DFT results

HfPdNiAl (11-20) [P-6m2], 6.2 Å thick | LDA | work function: 4.34 eV
UOs2 [P63/mmc], (10-10) surface, 9.3 Å film | optPBE-vdW | density of states within about 0.2 eV of the Fermi level: 2.119 states/eV per atom
HfVPd3Te10 [P1], point defect Vac_Te× (site 7 of 10), supercell size: 30 atoms | GGA-PBEsol | density of states within about 0.4 eV of the Fermi level: 0.487 states/eV per atom | spin polarisation near the Fermi level: 14.39 % | net spin moment of the cell: 2.443 μB | largest spin moment on one atom: 1.425 μB
In3GaS4Te2 [Cm], point defect As_S (site 4 of 4), 1/12 substitution | optB88-vdW (remark: doubtful: it includes the strain energy of another functional's geometry) | substitution energy: 1.51 eV
RbCa2Cl5 (100) [Immm], 8.4 Å thick | HSE12 | theoretical band gap: 6.18 eV
Li2GeZrSe4 [P2/m] | GGA-PBEsol | formation energy: -1.06 eV/atom
Zr3Ti2N5 [Immm], (010) surface, 6.7 Å film | r²SCAN+D3(BJ)+SOC | work function: 2.26 eV
NbMoSe2Te2 [P-6m2], point defect Fe_Nb, 1/4 substitution | r²SCAN+rVV10 | lattice constant a: 3.473 Å | lattice constant c: 13.49 Å
Sc3InN4 [Pmmn], Mn substituting for Sc (site 2 of 3), 1 in 12 | r²SCAN | substitution energy: 3.84 eV
Co2PtCu2Al3 [Pmm2] | GGA-PBEsol | density of states within about 0.4 eV of the Fermi level: 0.496 states/eV per atom
Sn2TiO4 [P42/mbc] | SevenNet-l3i5+D3(BJ) (machine-learned potential) | formation energy: -2.09 eV/atom
TaW2CrN4 [P1], point defect V_W× (site 1 of 2), supercell size: 32 atoms | r²SCAN | density of states within about 0.4 eV of the Fermi level: 0.315 states/eV per atom | spin polarisation near the Fermi level: -7.02 % | net spin moment of the cell: 0.420 μB | largest spin moment on one atom: 2.516 μB
Sn2InSbTe5 [Cmc21], 2D sheet, number of layers: 1 | r²SCAN+rVV10 | ionization potential: 4.73 eV
Ga2BP3 (11-20) [P3m1], 5.4 Å thick | r²SCAN | surface energy: 0.85 J/m2
Ga8Te3Se5 [P3m1], P substituting for Se (site 5 of 5), 20% P | r²SCAN+D3(BJ) | theoretical gap between filled and empty levels: 0.000 eV
Hf3ZrN4 [P-6m2], point defect V_Zr×, supercell size: 32 atoms | BEEF-vdW | density of states within about 0.4 eV of the Fermi level: 0.254 states/eV per atom
TaCu3Zn2 [P4/mmm], point defect Zn_Cu× (13-fold site), supercell size: 24 atoms | GGA-PBEsol | density of states within about 0.4 eV of the Fermi level: 0.388 states/eV per atom
CdAt2, point defect V_At× in a sheet, 36-atom simulation cell, At-rich chemical potentials | GGA-PBEsol | formation energy: 2.10 eV
BaSrAu2AsP [C2221] | PET-MAD-S 1.6 (machine-learned potential) | formation energy: -0.96 eV/atom
Zr3WC4 [R-3m], neutral W vacancy, 32-atom cell | r²SCAN | density of states within about 0.4 eV of the Fermi level: 0.240 states/eV per atom
Cu2NiGeO5 [C2/m] | r²SCAN | volume: 11.7 Å³/atom
PdRhRu12 [P2/m] | SG4 | density of states within about 0.4 eV of the Fermi level: 1.073 states/eV per atom | energy of mixing from PdRu6 and RhRu6 in the R-3m structure: 7.583 meV/atom
Rb2In2As2O [C2/m] | MACE-MPA-0 (machine-learned potential) | volume: 28.1 Å³/atom
RhSi2 [Cmce], point defect V_Rh×, 48-atom simulation cell, Si-rich chemical potentials | r²SCAN (remark: doubtful) | formation energy: 1.61 eV
Sc4InAl2N7 [Cm], neutral In-on-Sc antisite (site 1 of 4), 42-atom cell, from the pure elements | HSE (remark: doubtful: it includes the strain energy of another functional's geometry) | formation energy: 4.97 eV
BaMgO2 [P4/nmm], point defect H_O (6-fold site), 1/16 substitution | r²SCAN+D3(BJ) | theoretical widest gap near the Fermi level: 3.120 eV | theoretical gap between filled and empty levels: 0.000 eV
KHfBr2Cl [Cmcm] | MS-B86bl | density of states within about 0.4 eV of the Fermi level: 0.349 states/eV per atom
HfZr5N6 [P-6m2], neutral N vacancy (site 1 of 3), 48-atom cell | r²SCAN | density of states within about 0.4 eV of the Fermi level: 0.276 states/eV per atom
CrO2F2 [P21/c], point defect Nb_Cr, 1/8 substitution | rVV10 (remark: doubtful: this method may have relaxed the cell to another structure than the given one) | substitution energy: -1.04 eV
In2Ga3AsSb4 [R3m] | r²SCAN+D3(BJ) | theoretical band gap: 0.00 eV
Ge5Sb3 [Pm-3m] | PET-OMat-S (machine-learned potential) (remark: doubtful: the cell and its end members may not have kept one structure) | energy of mixing from Sb and Ge in the R-3m structure: 19.30 meV/atom
TiTa2Ru4Al [P4/mmm] | r²SCAN+SOC (remark: doubtful: it includes the strain energy of another functional's geometry) | formation energy: -0.69 eV/atom